Relaxed structures from a DFT study of these cases, among others:
- HfCl4 adsorbed on a full inhibitor layer of pinacolborane (bound by HBpin + H* → BC6H12O2* + H2; 3.3 per nm²) on amorphous HfO2 with 6.7 OH per nm²
- the reaction O-[C6H12BO2]* + HfCl4 → O-HfCl3* + [C6H12BO2]Cl at a full inhibitor layer of pinacolborane (bound by HBpin + H* → BC6H12O2* + H2; 3.3 per nm²) on amorphous HfO2 with 6.7 OH per nm²
- the reaction O-H* + HfCl4 → O-HfCl3* + HCl at a full inhibitor layer of pinacolborane (bound by HBpin + H* → BC6H12O2* + H2; 3.3 per nm²) on amorphous HfO2 with 6.7 OH per nm²
- the reaction HfCl4 → HfCl3* + Cl* at a full inhibitor layer of pinacolborane (bound by HBpin + H* → BC6H12O2* + H2; 3.3 per nm²) on amorphous HfO2 with 6.7 OH per nm²
- HfCl4 adsorbed on a full inhibitor layer of pinacolborane (bound by HBpin + H* → BC6H12O2* + H2; 3.3 per nm²), less one molecule per cell, on amorphous HfO2 with 6.7 OH per nm²
- the reaction HfCl4 → HfCl3* + Cl* at a full inhibitor layer of pinacolborane (bound by HBpin + H* → BC6H12O2* + H2; 3.3 per nm²), less one molecule per cell, on amorphous HfO2 with 6.7 OH per nm²
- the reaction O-H* + HfCl4 → O-HfCl3* + HCl at a full inhibitor layer of pinacolborane (bound by HBpin + H* → BC6H12O2* + H2; 3.3 per nm²), less one molecule per cell, on amorphous HfO2 with 6.7 OH per nm²
- the reaction HfCl4 → HfCl4* (between the inhibitors) at a full inhibitor layer of pinacolborane (bound by HBpin + H* → BC6H12O2* + H2; 3.3 per nm²), less one molecule per cell, on amorphous HfO2 with 6.7 OH per nm²

They can include metastable forms and reference structures, such as a clean host or a free molecule. Learned potentials proposed many of the starting structures, and made any amorphous part.

A slab (B3C18Cl3H46Hf29O69), relaxed in r2SCAN+rVV10 with the first 49 atoms held:
168
Lattice="11.0452 0 0 -0.3012 10.8186 0 0 0 32.5" pbc="T T F"
H 3.936 6.808 6
O 4.147 7.473 6.655
H 0.503 1.544 7.021
H 2.618 3.776 7.005
O 1.034 0.885 7.479
O 1.971 3.436 7.627
H 6.892 8.544 7.691
O 1.544 9.102 7.869
O 9.528 8.735 8.066
Hf 3.057 7.979 8.209
H 4.377 10.627 8.22
O 2.018 6.307 8.3
O 4.565 9.685 8.312
O 6.901 8.257 8.61
Hf -0.088 9.996 8.559
O 10.165 4.413 8.75
Hf 2.333 1.742 8.914
O 4.261 1.958 8.916
Hf 1.026 4.792 8.981
H 6.879 6.044 8.958
O 9.872 0.572 9.287
O 6.962 5.309 9.578
O 7.571 2.533 9.751
Hf 8.725 8.243 9.782
O 1.72 0.124 9.932
Hf 5.617 9.168 10.042
O 1.548 3.061 10.13
Hf 8.717 4.309 10.109
O 3.958 7.954 10.117
Hf 5.618 2.347 10.356
O 9.403 6.454 10.389
O 10.53 9.066 10.431
O 5.564 0.263 10.567
Hf 8.797 1.012 10.78
O 7.66 9.826 10.836
O 0.983 5.385 10.872
O 5.046 4.194 10.951
O 6.887 7.56 10.973
O 9.74 2.813 11.216
Hf 6.206 5.764 11.69
O 1.466 8.172 11.661
Hf 0.733 10.249 11.7
Hf -0.152 6.857 11.828
Hf 0.517 3.438 11.92
O 7.726 4.499 11.956
O 4.279 2.079 12.061
O 6.846 1.814 12.203
Hf 3.387 7.977 12.179
O 5.192 9.052 12.168
O 9.963 0.195 12.244
O 1.002 1.492 12.332
O 4.174 6.106 12.338
O 2.807 10.205 12.526
Hf 5.185 0.304 12.648
O 10.294 5.054 12.573
Hf 4.032 3.98 12.73
O 9.375 8.108 12.79
Hf 7.348 8.667 12.772
O 2.115 3.966 13.234
O 6.722 6.857 13.482
O 6.697 10.453 13.51
Hf 7.456 3.131 13.613
O 5.741 4.25 13.624
O 0.422 9.908 13.689
Hf 10.76 1.078 13.973
O 0.366 6.909 13.957
O -0.081 3.153 14.141
O 2.875 8.087 14.16
O 8.823 1.746 14.3
O 4.444 0.068 14.574
Hf 10.236 5.156 14.553
Hf 2.259 10.046 14.639
Hf 10.096 8.6 14.723
O 8.275 4.704 14.775
O 7.89 8.723 14.886
O 1.541 1.24 15.048
O 6.481 1.857 15.041
H 5.764 4.858 15
Hf 7.896 0.129 15.181
Hf 1.823 3.292 15.187
O 3.899 2.839 15.301
O 9.587 10.52 15.309
O 3.215 5.304 15.439
Hf 7.462 6.609 15.426
Hf 1.865 6.779 15.533
O 9.482 6.828 15.579
O 0.758 5.001 15.735
O 1 8.823 15.825
O 5.912 5.226 15.938
Hf 4.934 1.271 16.103
O 6.574 0.001 16.785
O 2.696 10.791 16.844
H 2.289 0.641 16.884
Hf 4.28 4.434 16.88
Cl 4.044 8.264 16.9
H 9.105 4.567 17.032
O 2.37 3.421 17.287
O 7.208 7.162 17.287
H 8.476 2.367 17.355
O 0.083 2.903 17.496
O 1.512 7.01 17.501
H 6.395 10.141 17.495
O 5.102 2.618 17.671
Hf 1.74 8.873 17.842
C 9.556 4.662 18.022
H 10.35 5.411 17.987
B 1.259 3.371 18.06
Cl 10.585 9.862 18.179
C 8.955 2.273 18.337
C 10.067 3.293 18.432
H 9.322 1.256 18.464
B 7.228 7.706 18.499
H 5.104 2.664 18.655
H 8.77 5.012 18.693
O 4.343 5.229 18.675
O 7.062 9.074 18.714
H 8.186 2.479 19.084
O 1.151 3.709 19.373
O 7.418 7.013 19.675
H 0.223 1.2 19.782
C 10.845 3.336 19.793
H 4.922 10.048 19.785
B 4.426 4.747 19.925
H 7.263 0.567 20.079
H 4.924 8.311 20.08
H 9.581 8.535 20.098
O 4.738 3.4 20.16
Cl 2.171 9.134 20.178
C 6.874 9.253 20.152
H 10.485 5.39 20.344
H 8.545 10.612 20.258
C 5.377 9.256 20.383
C 10.939 1.98 20.471
C 7.5 10.565 20.559
C 7.576 7.985 20.743
C 10.341 4.393 20.754
H 9.97 1.69 20.883
H 9.278 4.246 20.959
C 9.066 8.168 20.984
O 4.252 5.438 21.097
H 7.009 2.666 21.196
H 0.607 2.04 21.294
H 9.496 7.205 21.259
H 2.278 3.706 21.425
H 5.123 9.435 21.428
H 6.816 4.409 21.451
H 5.154 1.118 21.573
C 4.988 3.256 21.587
H 7.434 10.701 21.641
H 3.493 1.696 21.718
H 10.884 4.323 21.697
C 6.488 3.422 21.786
H 5.885 7.137 21.793
H 9.251 8.865 21.805
C 4.521 1.884 22.024
C 6.908 7.449 21.991
C 4.166 4.454 22.166
C 2.691 4.125 22.342
H 7.474 6.588 22.353
H 2.157 5.05 22.56
H 6.771 3.289 22.831
H 6.909 8.203 22.781
H 4.592 1.784 23.109
H 2.533 3.427 23.166
H 5.757 5.368 23.331
C 4.727 5.042 23.444
H 4.125 5.903 23.739
H 4.678 4.302 24.246

A slab (B3C18H47Hf28O69), relaxed in r2SCAN+rVV10 with the first 49 atoms held:
165
Lattice="11.0452 0 0 -0.3012 10.8186 0 0 0 32.5" pbc="T T F"
H 3.936 6.808 6
O 4.147 7.473 6.655
H 0.503 1.544 7.021
H 2.618 3.776 7.005
O 1.034 0.885 7.479
O 1.971 3.436 7.627
H 6.892 8.544 7.691
O 1.544 9.102 7.869
O 9.528 8.735 8.066
Hf 3.057 7.979 8.209
H 4.377 10.627 8.22
O 2.018 6.307 8.3
O 4.565 9.685 8.312
O 6.901 8.257 8.61
Hf -0.088 9.996 8.559
O 10.165 4.413 8.75
Hf 2.333 1.742 8.914
O 4.261 1.958 8.916
Hf 1.026 4.792 8.981
H 6.879 6.044 8.958
O 9.872 0.572 9.287
O 6.962 5.309 9.578
O 7.571 2.533 9.751
Hf 8.725 8.243 9.782
O 1.72 0.124 9.932
Hf 5.617 9.168 10.042
O 1.548 3.061 10.13
Hf 8.717 4.309 10.109
O 3.958 7.954 10.117
Hf 5.618 2.347 10.356
O 9.403 6.454 10.389
O 10.53 9.066 10.431
O 5.564 0.263 10.567
Hf 8.797 1.012 10.78
O 7.66 9.826 10.836
O 0.983 5.385 10.872
O 5.046 4.194 10.951
O 6.887 7.56 10.973
O 9.74 2.813 11.216
Hf 6.206 5.764 11.69
O 1.466 8.172 11.661
Hf 0.733 10.249 11.7
Hf -0.152 6.857 11.828
Hf 0.517 3.438 11.92
O 7.726 4.499 11.956
O 4.279 2.079 12.061
O 6.846 1.814 12.203
Hf 3.387 7.977 12.179
O 5.192 9.052 12.168
O 9.956 0.174 12.267
O 0.983 1.481 12.335
O 4.176 6.118 12.341
Hf 5.173 0.303 12.637
O 10.283 5.043 12.583
O 2.787 10.187 12.551
Hf 4.043 3.979 12.805
O 9.402 8.104 12.812
Hf 7.381 8.674 12.76
O 2.086 3.927 13.148
O 6.765 6.865 13.48
O 6.716 10.454 13.479
Hf 7.49 3.142 13.588
O 5.804 4.304 13.604
O 0.441 9.907 13.729
O 0.403 6.873 13.903
Hf 10.781 1.064 13.987
O -0.066 3.16 14.177
O 3.013 8.113 14.24
O 8.863 1.748 14.287
O 4.469 0.065 14.535
Hf 10.249 5.154 14.565
Hf 2.252 10.086 14.743
O 8.296 4.713 14.832
Hf 10.158 8.606 14.76
H 5.753 4.944 14.904
O 7.898 8.734 14.9
O 1.574 1.231 15.035
O 6.522 1.894 14.978
Hf 7.894 0.156 15.139
O 3.896 2.869 15.065
Hf 1.847 3.32 15.111
O 3.199 5.213 15.052
Hf 7.484 6.646 15.405
Hf 1.928 6.814 15.376
O 9.606 10.519 15.391
O 9.513 6.831 15.604
O 0.769 5.056 15.792
O 5.841 5.377 15.839
O 0.984 8.63 15.86
Hf 4.898 1.396 15.998
O 6.537 0.071 16.703
O 3.038 10.805 16.687
Hf 4.184 4.726 16.81
O 3.023 6.531 17.148
O 2.418 3.539 17.213
H 6.006 10.065 17.203
H 2.632 0.22 17.297
H 8.726 3.559 17.331
O 7.122 7.211 17.294
H 8.67 1.801 17.525
O 0.202 2.78 17.487
O 5.048 2.847 17.495
H 10.183 5.385 17.881
C 8.882 2.743 18.037
B 1.287 3.507 17.951
H 3.124 6.97 17.996
O 5.601 8.834 18.183
B 6.588 7.837 18.327
H 5.283 2.839 18.438
H 10.471 0.582 18.567
C 10.294 2.711 18.585
O 4.738 5.312 18.69
H 4.363 0.12 18.835
H 8.152 2.842 18.847
C 10.031 5.246 18.952
H 6.039 0.553 19.217
O 1.078 4.092 19.169
H 8.959 5.259 19.156
H 3.186 8.723 19.16
H 7.754 10.223 19.191
C 10.563 1.391 19.294
C 10.694 3.966 19.44
H 10.483 6.096 19.465
C 5.213 9.27 19.514
C 4.895 10.75 19.514
H 0.527 1.369 19.711
O 6.96 7.706 19.656
B 5.044 4.833 19.887
H 4.157 7.416 19.904
C 3.964 8.488 19.893
H 9.849 1.217 20.1
O 5.432 3.501 20.134
C 7.59 9.926 20.23
C 6.478 8.886 20.341
H 4.878 0.224 20.514
H 8.513 9.482 20.605
H 7.673 0.002 20.814
C 10.509 3.785 20.932
H 3.593 8.781 20.877
O 4.999 5.553 21.071
H 9.469 3.545 21.162
H 7.558 4.849 21.15
H 3.723 1.926 21.298
H 0.101 2.99 21.317
H 10.762 4.713 21.448
H 7.351 2.5 21.598
C 5.344 3.303 21.573
H 3.193 3.583 21.589
H 6.078 1.285 21.733
C 6.182 8.581 21.794
C 3.928 2.828 21.875
H 5.519 7.723 21.879
C 6.373 2.29 22.028
C 5.613 4.746 22.096
C 7.101 5.075 22.115
H 7.231 6.139 22.295
H 7.11 8.373 22.328
H 5.713 9.448 22.267
H 3.804 2.595 22.935
H 7.626 4.521 22.896
H 6.461 2.306 23.117
H 3.887 4.989 23.377
C 4.972 5.065 23.431
H 5.23 6.083 23.727
H 5.336 4.387 24.206

A slab (B3C18Cl4H47Hf29O69), relaxed in r2SCAN+rVV10 with the first 49 atoms held:
170
Lattice="11.0452 0 0 -0.3012 10.8186 0 0 0 32.5" pbc="T T F"
H 3.936 6.808 6
O 4.147 7.473 6.655
H 0.503 1.544 7.021
H 2.618 3.776 7.005
O 1.034 0.885 7.479
O 1.971 3.436 7.627
H 6.892 8.544 7.691
O 1.544 9.102 7.869
O 9.528 8.735 8.066
Hf 3.057 7.979 8.209
H 4.377 10.627 8.22
O 2.018 6.307 8.3
O 4.565 9.685 8.312
O 6.901 8.257 8.61
Hf -0.088 9.996 8.559
O 10.165 4.413 8.75
Hf 2.333 1.742 8.914
O 4.261 1.958 8.916
Hf 1.026 4.792 8.981
H 6.879 6.044 8.958
O 9.872 0.572 9.287
O 6.962 5.309 9.578
O 7.571 2.533 9.751
Hf 8.725 8.243 9.782
O 1.72 0.124 9.932
Hf 5.617 9.168 10.042
O 1.548 3.061 10.13
Hf 8.717 4.309 10.109
O 3.958 7.954 10.117
Hf 5.618 2.347 10.356
O 9.403 6.454 10.389
O 10.53 9.066 10.431
O 5.564 0.263 10.567
Hf 8.797 1.012 10.78
O 7.66 9.826 10.836
O 0.983 5.385 10.872
O 5.046 4.194 10.951
O 6.887 7.56 10.973
O 9.74 2.813 11.216
Hf 6.206 5.764 11.69
O 1.466 8.172 11.661
Hf 0.733 10.249 11.7
Hf -0.152 6.857 11.828
Hf 0.517 3.438 11.92
O 7.726 4.499 11.956
O 4.279 2.079 12.061
O 6.846 1.814 12.203
Hf 3.387 7.977 12.179
O 5.192 9.052 12.168
O 10.011 0.178 12.204
O 4.156 6.111 12.335
O 1.053 1.496 12.419
O 2.802 10.129 12.491
O 10.308 5.04 12.601
Hf 5.282 0.337 12.652
Hf 3.999 3.982 12.758
O 9.372 8.096 12.789
Hf 7.345 8.707 12.802
O 2.054 3.919 13.213
O 6.719 6.889 13.51
Hf 7.438 3.113 13.649
O 5.732 4.253 13.608
O 6.69 10.455 13.601
O 0.444 9.902 13.688
Hf 10.739 1.079 13.948
O 0.376 6.929 13.946
O 8.806 1.656 14.167
O -0.083 3.133 14.264
O 3.019 8.106 14.259
O 4.303 0.32 14.428
Hf 2.323 10.025 14.538
Hf 10.194 5.128 14.574
Hf 10.08 8.54 14.74
O 8.241 4.673 14.814
O 7.955 8.767 14.902
O 6.459 1.885 15.029
H 5.671 4.891 14.951
O 3.168 5.235 15.104
Hf 1.81 3.397 15.249
O 3.773 2.87 15.295
Hf 7.94 0.186 15.366
O 1.325 1.073 15.402
Hf 7.414 6.611 15.44
Hf 1.945 6.769 15.432
O 9.768 10.546 15.392
O 9.44 6.77 15.559
O 0.746 5.105 15.755
O 0.99 8.802 15.844
O 5.79 5.317 15.869
Hf 4.877 1.359 16.077
O 5.918 10.591 16.507
O 2.858 10.663 16.652
Hf 4.175 4.687 16.955
Hf 0.446 10.508 17.013
O 3.005 6.569 17.202
H 5.81 9.883 17.2
Cl 8.6 1.628 17.284
O 2.283 3.726 17.33
O 7 7.247 17.259
H 3.105 9.992 17.313
O 4.972 2.789 17.595
Cl 9.623 9.029 17.643
H 2.998 7.102 18.008
O 0.21 4.535 18.293
B 1.493 4.088 18.407
B 6.673 7.911 18.372
O 5.603 8.82 18.387
H 5.335 2.785 18.503
Cl 0.769 1.322 18.71
O 4.833 5.271 18.742
Cl 1.564 9.101 18.751
H 9.225 6.129 18.881
H 6.175 0.578 19.119
H 7.919 10.524 19.086
H 4.449 0.089 19.154
H 8.888 3.81 19.246
H 10.736 6.956 19.245
C 10.742 4.814 19.624
C 10.064 6.167 19.576
O 7.325 7.883 19.579
C 5.121 10.809 19.646
O 1.987 4.113 19.687
C 5.492 9.349 19.753
H 10.122 2.739 19.896
B 5.169 4.791 19.948
C 9.714 3.744 19.956
H 1.72 6.732 19.963
H 3.466 8.707 19.952
C 7.915 10.165 20.113
O 5.63 3.49 20.171
C 6.91 9.051 20.345
H 8.916 9.798 20.341
C 0.995 4.771 20.532
H 4.649 7.511 20.513
C 4.409 8.569 20.467
H 5.301 0.403 20.643
H 9.661 6.44 20.554
H 8.003 0.196 20.764
C 1.567 6.139 20.863
H 9.321 3.905 20.959
O 5.102 5.509 21.124
H 4.065 1.752 21.349
H 7.665 5.096 21.317
H 2.534 6.009 21.353
H 0.906 6.702 21.524
H 4.281 8.941 21.486
H 7.639 2.626 21.602
H 0.613 2.915 21.591
C 5.571 3.266 21.616
H 3.421 3.356 21.602
H 6.476 1.316 21.802
C 0.805 3.966 21.806
C 6.895 8.694 21.817
C 4.206 2.672 21.914
H 6.243 7.847 22.014
C 6.691 2.349 22.06
H 7.91 8.449 22.134
C 5.716 4.721 22.168
C 7.17 5.155 22.286
H 1.691 4.039 22.436
H -0.035 4.369 22.376
H 6.552 9.547 22.407
H 7.216 6.187 22.622
H 4.093 2.446 22.976
H 7.714 4.542 23.005
H 6.797 2.398 23.147
H 3.907 4.802 23.36
C 4.976 4.982 23.465
H 5.12 6.023 23.758
H 5.362 4.348 24.266

A slab (B3C18Cl4H47Hf29O69), relaxed in r2SCAN+rVV10 with the first 49 atoms held:
170
Lattice="11.0452 0 0 -0.3012 10.8186 0 0 0 32.5" pbc="T T F"
H 3.936 6.808 6
O 4.147 7.473 6.655
H 0.503 1.544 7.021
H 2.618 3.776 7.005
O 1.034 0.885 7.479
O 1.971 3.436 7.627
H 6.892 8.544 7.691
O 1.544 9.102 7.869
O 9.528 8.735 8.066
Hf 3.057 7.979 8.209
H 4.377 10.627 8.22
O 2.018 6.307 8.3
O 4.565 9.685 8.312
O 6.901 8.257 8.61
Hf -0.088 9.996 8.559
O 10.165 4.413 8.75
Hf 2.333 1.742 8.914
O 4.261 1.958 8.916
Hf 1.026 4.792 8.981
H 6.879 6.044 8.958
O 9.872 0.572 9.287
O 6.962 5.309 9.578
O 7.571 2.533 9.751
Hf 8.725 8.243 9.782
O 1.72 0.124 9.932
Hf 5.617 9.168 10.042
O 1.548 3.061 10.13
Hf 8.717 4.309 10.109
O 3.958 7.954 10.117
Hf 5.618 2.347 10.356
O 9.403 6.454 10.389
O 10.53 9.066 10.431
O 5.564 0.263 10.567
Hf 8.797 1.012 10.78
O 7.66 9.826 10.836
O 0.983 5.385 10.872
O 5.046 4.194 10.951
O 6.887 7.56 10.973
O 9.74 2.813 11.216
Hf 6.206 5.764 11.69
O 1.466 8.172 11.661
Hf 0.733 10.249 11.7
Hf -0.152 6.857 11.828
Hf 0.517 3.438 11.92
O 7.726 4.499 11.956
O 4.279 2.079 12.061
O 6.846 1.814 12.203
Hf 3.387 7.977 12.179
O 5.192 9.052 12.168
O 9.968 0.194 12.256
O 1.007 1.504 12.341
O 4.169 6.134 12.366
Hf 5.169 0.311 12.639
O 10.275 5.045 12.575
O 2.786 10.167 12.57
Hf 4.02 3.93 12.801
O 9.397 8.118 12.795
Hf 7.368 8.691 12.755
O 2.056 4.113 13.24
O 6.78 6.885 13.471
O 6.688 10.468 13.497
Hf 7.429 3.165 13.596
O 5.782 4.372 13.584
O 0.421 9.932 13.715
O 0.401 6.88 13.909
Hf 10.766 1.08 13.981
O -0.054 3.146 14.189
O 8.829 1.768 14.28
O 2.965 8.066 14.291
O 4.426 0.184 14.517
Hf 10.22 5.133 14.551
O 3.857 2.907 14.696
Hf 10.107 8.653 14.736
Hf 2.246 10.103 14.738
O 8.274 4.704 14.864
O 7.888 8.764 14.884
O 1.578 1.221 15.044
O 6.474 1.924 14.991
H 5.7 5.036 15.019
Hf 7.831 0.21 15.157
Hf 1.869 3.332 15.174
Hf 7.494 6.68 15.391
Hf 1.76 6.874 15.434
O 9.563 10.555 15.374
O 9.518 6.848 15.568
O 0.724 5.036 15.757
O 3.112 5.308 15.767
O 0.92 8.709 15.82
O 5.858 5.499 15.902
Hf 4.733 1.538 15.982
O 6.436 0.156 16.731
O 3.159 10.691 16.664
H 6.538 3.255 16.958
H 9.788 1.296 17.069
O 3.171 2.768 17.054
H 9.236 2.984 17.203
Hf 4.344 4.763 17.175
H 0.74 0.172 17.346
O 5.635 3.095 17.257
O 7.137 7.379 17.262
H 5.919 10.192 17.253
O 0.889 2.843 17.362
H 2.732 10.585 17.522
C 9.642 2.131 17.755
H 5.299 7.254 17.827
B 2.123 2.466 17.864
O 4.577 6.647 18.063
Cl 1.241 6.987 18.075
C 0.514 0.043 18.407
C 10.949 2.526 18.407
H 8.916 1.841 18.519
B 7.62 7.657 18.481
H 10.254 10.448 18.473
H 10.462 4.6 18.606
H 0.906 10.132 18.83
O 3.357 4.718 18.935
O 8.941 7.586 18.878
O 2.07 1.736 19
H 8.332 10.136 19.041
C 0.651 1.363 19.146
C 10.782 3.775 19.246
O 6.778 8.093 19.497
Hf 3.08 6.516 19.581
H 6.268 1.831 19.653
H 0.672 4.062 19.728
H 4.57 2.242 19.902
H 10.025 3.619 20.016
Cl 3.51 8.914 20.004
C 7.87 10.112 20.031
H 6.9 10.599 19.964
H 10.347 9.44 20.245
C 5.42 1.703 20.326
C 8.936 7.81 20.323
H 5.161 0.643 20.38
C 7.659 8.676 20.486
C 0.348 1.278 20.622
H 0.02 7.866 20.583
H 9.682 5.846 20.664
H 7.909 5.93 20.704
H 8.498 10.665 20.726
H 10.321 1.158 20.783
C 10.202 8.501 20.764
C 8.829 6.444 20.984
H 0.861 0.421 21.06
H 0.676 2.183 21.133
H 3.093 1.384 21.37
Cl 5.053 6.122 21.385
O 6.156 3.667 21.467
Cl 1.681 6.046 21.466
H 7.801 1.609 21.617
C 5.775 2.26 21.692
B 5.028 4.364 21.705
H 10.159 8.698 21.838
H 6.04 9.101 21.822
C 7.038 8.657 21.866
H 8.873 6.523 22.072
O 3.988 3.713 22.25
C 6.966 1.575 22.316
H 6.949 7.653 22.267
C 3.462 1.347 22.392
H 6.74 0.531 22.53
H 3.864 0.348 22.576
C 4.526 2.392 22.63
H 7.654 9.243 22.551
H 2.627 1.513 23.074
H 7.273 2.069 23.237
C 4.878 2.498 24.104
H 5.645 3.255 24.279
H 5.235 1.543 24.492
H 3.983 2.784 24.658

A slab (B2C12Cl3H35Hf29O67), relaxed in r2SCAN+rVV10 with the first 49 atoms held:
148
Lattice="11.0452 0 0 -0.3012 10.8186 0 0 0 32.5" pbc="T T F"
H 3.936 6.808 6
O 4.147 7.473 6.655
H 0.503 1.544 7.021
H 2.618 3.776 7.005
O 1.034 0.885 7.479
O 1.971 3.436 7.627
H 6.892 8.544 7.691
O 1.544 9.102 7.869
O 9.528 8.735 8.066
Hf 3.057 7.979 8.209
H 4.377 10.627 8.22
O 2.018 6.307 8.3
O 4.565 9.685 8.312
O 6.901 8.257 8.61
Hf -0.088 9.996 8.559
O 10.165 4.413 8.75
Hf 2.333 1.742 8.914
O 4.261 1.958 8.916
Hf 1.026 4.792 8.981
H 6.879 6.044 8.958
O 9.872 0.572 9.287
O 6.962 5.309 9.578
O 7.571 2.533 9.751
Hf 8.725 8.243 9.782
O 1.72 0.124 9.932
Hf 5.617 9.168 10.042
O 1.548 3.061 10.13
Hf 8.717 4.309 10.109
O 3.958 7.954 10.117
Hf 5.618 2.347 10.356
O 9.403 6.454 10.389
O 10.53 9.066 10.431
O 5.564 0.263 10.567
Hf 8.797 1.012 10.78
O 7.66 9.826 10.836
O 0.983 5.385 10.872
O 5.046 4.194 10.951
O 6.887 7.56 10.973
O 9.74 2.813 11.216
Hf 6.206 5.764 11.69
O 1.466 8.172 11.661
Hf 0.733 10.249 11.7
Hf -0.152 6.857 11.828
Hf 0.517 3.438 11.92
O 7.726 4.499 11.956
O 4.279 2.079 12.061
O 6.846 1.814 12.203
Hf 3.387 7.977 12.179
O 5.192 9.052 12.168
O 9.96 0.191 12.259
O 1 1.502 12.337
O 4.17 6.133 12.368
Hf 5.169 0.312 12.635
O 10.278 5.045 12.577
O 2.785 10.165 12.561
Hf 4.024 3.931 12.806
O 9.401 8.115 12.794
Hf 7.372 8.697 12.752
O 2.057 4.102 13.241
O 6.785 6.888 13.473
O 6.683 10.467 13.502
Hf 7.429 3.162 13.6
O 5.787 4.375 13.584
O 0.419 9.93 13.717
O 0.406 6.874 13.91
Hf 10.761 1.08 13.981
O -0.057 3.147 14.188
O 8.827 1.769 14.285
O 2.955 8.073 14.29
O 4.41 0.206 14.501
Hf 10.229 5.128 14.554
O 3.868 2.933 14.721
Hf 10.106 8.658 14.736
Hf 2.245 10.104 14.736
O 8.284 4.708 14.851
O 7.899 8.768 14.87
O 1.577 1.227 15.027
O 6.473 1.924 15.002
H 5.742 5.018 15.019
Hf 7.828 0.21 15.162
Hf 1.865 3.32 15.175
Hf 7.503 6.684 15.382
Hf 1.75 6.881 15.437
O 9.564 10.557 15.377
O 9.524 6.848 15.572
O 3.134 5.36 15.745
O 0.734 5.03 15.772
O 0.916 8.707 15.831
O 5.898 5.472 15.91
Hf 4.727 1.522 15.995
O 3.138 10.696 16.639
O 6.42 0.138 16.722
O 3.133 2.759 17.045
H 6.527 3.19 17.04
Hf 4.337 4.728 17.138
H 9.728 1.249 17.157
O 7.145 7.478 17.231
H 9.207 2.948 17.269
O 5.61 3.048 17.302
H 5.913 10.195 17.279
H 0.638 0.062 17.408
O 0.847 2.781 17.366
H 2.845 10.455 17.529
H 5.531 7.156 17.727
C 9.608 2.098 17.83
B 2.091 2.41 17.851
O 4.785 6.592 18.035
Cl 1.178 7.014 18.179
C 10.937 2.48 18.444
B 7.57 7.786 18.471
C 0.153 10.797 18.481
H 8.891 1.835 18.612
H 10.469 4.561 18.645
H 10.189 10.406 18.615
O 3.259 4.865 18.807
H 0.854 10.07 18.895
O 2.061 1.676 18.98
O 8.846 7.648 18.971
C 0.647 1.315 19.177
C 10.813 3.741 19.278
Hf 3.257 6.711 19.385
O 6.672 8.257 19.41
Cl 3.541 9.162 19.446
H 8.306 10.344 19.626
H 0.73 4.025 19.707
H 10.093 3.591 20.084
C 8.715 7.742 20.425
H 6.741 10.631 20.406
H 7.618 5.869 20.521
C 7.696 10.112 20.502
H 9.382 5.727 20.62
C 7.428 8.616 20.592
H 10.211 9.299 20.556
C 0.393 1.237 20.664
H 10.379 1.061 20.861
C 8.524 6.32 20.934
H 10.816 7.67 20.858
C 9.972 8.344 21.013
H 0.965 0.408 21.082
H 0.7 2.153 21.165
H 8.207 10.479 21.393
Cl 3.229 6.359 21.713
H 6.263 7.268 21.828
C 6.597 8.304 21.82
H 5.712 8.941 21.832
H 8.46 6.29 22.022
H 9.849 8.49 22.088
H 7.172 8.493 22.729
